Computed values

Al4Sb3As [P-43m], oxygen incorporated on the antimony sublattice, alloy with ordered site occupancies by r2SCAN+rVV10 with HSE06 band edges (remark: this method missed its lab check on levels) -> zero phonon line (hole capture at charge 0) 0.74 eV, relaxation energy (hole capture at charge 0) 0.51 eV, mean phonon energy (hole capture at charge 0) 25 meV, lower bound on the Huang Rhys factor (hole capture at charge 0) 20.1, classical barrier to nonradiative capture (hole capture at charge 0) 0.03 eV
HfZrO4 [P2_1], rhenium incorporated on the hafnium sublattice, alloy with ordered site occupancies by DD-RSH-CAM -> zero phonon line (electron capture at charge +1) 3.40 eV, relaxation energy (electron capture at charge +1) 1.75 eV, mean phonon energy (electron capture at charge +1) 62 meV, lower bound on the Huang Rhys factor (electron capture at charge +1) 28.1, classical barrier to nonradiative capture (electron capture at charge +1) 0.39 eV, emission peak if radiative (electron capture at charge +1) 1.65 eV
Ga7AlAs8 [F-43m], tantalum interstitial, alloy with ordered site occupancies by r2SCAN with HSE06 band edges (remark: a lower state may be missing) -> zero phonon line (hole capture at charge +1) 0.77 eV, relaxation energy (hole capture at charge +1) 0.13 eV, emission width at 300 K (hole capture at charge +1) 0.20 eV
wurtzite BeO, silver incorporated on the beryllium sublattice by DD-RSH-CAM (remark: this method missed its lab check on levels) -> zero phonon line (electron capture at charge 0) 7.61 eV, relaxation energy (electron capture at charge 0) 1.25 eV, mean phonon energy (electron capture at charge 0) 101 meV, lower bound on the Huang Rhys factor (electron capture at charge 0) 12.3, classical barrier to nonradiative capture (electron capture at charge 0) 8.12 eV, emission peak if radiative (electron capture at charge 0) 6.36 eV
zinc-blende ZnS [F-43m], Ba on Zn's site by HSE (remark: a charge may not be stable) -> zero phonon line (electron capture at charge +1) 3.16 eV, relaxation energy (electron capture at charge +1) 0.72 eV, mean phonon energy (electron capture at charge +1) 26 meV, lower bound on the Huang Rhys factor (electron capture at charge +1) 27.2, classical barrier to nonradiative capture (electron capture at charge +1) 2.06 eV, emission peak if radiative (electron capture at charge +1) 2.44 eV
monoclinic As2Te3, palladium incorporated on the arsenic sublattice, Wyckoff position 4i, 6-fold coordinated by Te, average bond length 2.87 Å by r2SCAN+rVV10 with HSE06 band edges (remark: this method missed its lab check on levels) -> zero phonon line (hole capture at charge 0) 0.52 eV, relaxation energy (hole capture at charge 0) 0.14 eV, mean phonon energy (hole capture at charge 0) 13 meV, lower bound on the Huang Rhys factor (hole capture at charge 0) 11.2, classical barrier to nonradiative capture (hole capture at charge 0) 0.26 eV, emission width at 300 K (hole capture at charge 0) 0.20 eV
wurtzite CdS [P6_3mc], palladium incorporated on the cadmium sublattice by r2SCAN+rVV10 with HSE06 band edges -> zero phonon line (electron capture at charge +1) 1.53 eV, relaxation energy (electron capture at charge +1) 0.34 eV, mean phonon energy (electron capture at charge +1) 28 meV, lower bound on the Huang Rhys factor (electron capture at charge +1) 12.3, classical barrier to nonradiative capture (electron capture at charge +1) 1.05 eV, emission width at 300 K (electron capture at charge +1) 0.33 eV
cubic Dy2O3, rhodium incorporated on the dysprosium sublattice, Wyckoff 8a site, 6-fold coordinated by O, mean neighbour distance 2.28 Å by HSE -> zero phonon line (electron capture at charge +1) 3.68 eV, relaxation energy (electron capture at charge +1) 0.81 eV, mean phonon energy (electron capture at charge +1) 69 meV, lower bound on the Huang Rhys factor (electron capture at charge +1) 11.8, classical barrier to nonradiative capture (electron capture at charge +1) 2.52 eV, emission peak if radiative (electron capture at charge +1) 2.86 eV
MgZnO2 [Pmc2_1], niobium incorporated on the magnesium sublattice, alloy with ordered site occupancies by r2SCAN with HSE06 band edges (remark: an unsure finite-size correction) -> zero phonon line (hole capture at charge +2) 2.52 eV, relaxation energy (hole capture at charge +2) 1.14 eV, mean phonon energy (hole capture at charge +2) 71 meV, lower bound on the Huang Rhys factor (hole capture at charge +2) 16.1, classical barrier to nonradiative capture (hole capture at charge +2) 0.42 eV, emission width at 300 K (hole capture at charge +2) 0.71 eV
YAl3N4 [Cm], cerium incorporated on the yttrium sublattice, alloy with ordered site occupancies by r2SCAN with HSE06 band edges (remark: not checked against measurements) -> zero phonon line (hole capture at charge 0) 2.49 eV, relaxation energy (hole capture at charge 0) 0.47 eV, mean phonon energy (hole capture at charge 0) 83 meV, lower bound on the Huang Rhys factor (hole capture at charge 0) 5.6, classical barrier to nonradiative capture (hole capture at charge 0) 2.19 eV, emission width at 300 K (hole capture at charge 0) 0.48 eV
Al7BN8 [Cm], Ag on Al's site, an ordered alloy, on the 4b site with 4 N neighbours at a mean 1.90 Å by HSE -> zero phonon line (electron capture at charge -1) 2.84 eV, relaxation energy (electron capture at charge -1) 0.62 eV, mean phonon energy (electron capture at charge -1) 82 meV, lower bound on the Huang Rhys factor (electron capture at charge -1) 7.6, classical barrier to nonradiative capture (electron capture at charge -1) 2.00 eV, emission peak if radiative (electron capture at charge -1) 2.22 eV
argutite (GeO2), iron incorporated on the germanium sublattice by HSE (remark: this method missed its lab check on levels) -> zero phonon line (electron capture at charge +1) 3.55 eV, relaxation energy (electron capture at charge +1) 0.68 eV, mean phonon energy (electron capture at charge +1) 77 meV, lower bound on the Huang Rhys factor (electron capture at charge +1) 8.8, classical barrier to nonradiative capture (electron capture at charge +1) 3.06 eV, emission peak if radiative (electron capture at charge +1) 2.88 eV
Al2SbAs [P-4m2], fluorine interstitial, alloy with ordered site occupancies by DD-RSH-CAM (remark: not converged with the cell's size; a lower state may be missing; a charge may not be stable; this method missed its lab check on levels) -> zero phonon line (electron capture at charge 0) 1.01 eV, relaxation energy (electron capture at charge 0) 0.21 eV, mean phonon energy (electron capture at charge 0) 39 meV, classical barrier to nonradiative capture (electron capture at charge 0) 0.74 eV, emission peak if radiative (electron capture at charge 0) 0.80 eV, emission width at 300 K (electron capture at charge 0) 0.27 eV